Simulation summary

Calculations on La2Pt6ZnB (space group R-3m) with r2SCAN meta-GGA yield a 450 nm reflectance of 50 %, a 550 nm reflectance of 56 %, a 633 nm reflectance of 52 % and a 650 nm reflectance of 52 %.